Calculated properties

With HSE06-D3(BJ)//r2SCAN+rVV10 with a ωB97M-V cluster correction, we obtain for the reaction O-SiI3* + NH3 → O-SiI2(NH2)* + HI (co-reactant's ligand exchange; following O-H* + SiI4 → O-SiI3* + HI; the grafted Si is bonded to one O of the surface) on (101)-oriented alpha-cristobalite SiO2 with a silanol number of 4.9 OH/nm2 (all single silanols) (1.63 nm² surface cell) (remark: r2SCAN+rVV10 missed its lab check on barriers) an activation barrier (from the adsorbed state) of 0.60 eV, a transition-state energy (relative to the separated reactants) of -0.09 eV, a reverse barrier (from an intermediate) of 0.64 eV and an overall barrier (largest rise from any state to a later one, desorption included) of 0.68 eV.

Calculations on the reaction AlMe2(OiPr) → AlMe(OiPr)* + Me* (dissociative adsorption) on bare Ge(100), with buckled dimers (p(2×2)) (surface cell area 1.28 nm²) with r2SCAN+rVV10 (remark: this method missed its lab check on barriers; no saddle was found; the barrier from the intact adsorbed state is unknown) yield an activation barrier (from the start of the path) of 0.00 eV.

Calculations on the reaction GeCl4(g) + H* → GeCl3* + HCl(g) (exchange with a surface group; the two bonds swap partners) at a surface Si atom on H-covered Si(111) (surface cell area 1.15 nm²) with HSE06-D3(BJ)//r2SCAN+rVV10 with a ωB97M-V cluster correction (remark: not checked against measurements) yield an activation barrier (from the adsorbed state) of 2.52 eV, a transition-state energy (relative to the separated reactants) of 2.12 eV, a reverse barrier (from the adsorbed products) of 2.65 eV and an overall barrier (largest rise from any state to a later one, desorption included) of 2.52 eV.

Calculations on the etch step (*N)2(*NH)Si(NH2) + HF(g) + H2O(g) → (*N)2SiF(NH2)···*NH2 + H2O(g) (HF adding across the Si-N back bond (to *NH), with H2O as the proton's relay) on β-Si3N4(0001) terminated with 6.0 NH2/nm² and 6.0 NH/nm² (surface unit cell of 1.50 nm²) with rev-vdW-DF2//r2SCAN+rVV10 (remark: r2SCAN+rVV10 missed its lab check on barriers; a lower path may exist) yield an activation barrier (from the adsorbed state) of 1.27 eV, a transition-state energy (relative to the separated reactants) of -0.09 eV and a reverse barrier (from an intermediate) of 0.63 eV.